Computed values

crystal & symmetry & case & theory & result \\
\hline
Al2AsSb & Aem2 & on the lattice of Ga2AsSb & PBE0 & calculated energy gap 2.29 eV \\
barium hafnium manganese oxide Ba$_{3}$HfMn$_{2}$O$_{9}$ & P$\bar{3}$m1, No. 164 & sheared by +1.5% between the [0001] and [11$\bar{2}$0] axes & TASK & net magnetization 0.00 μ_B/atom \\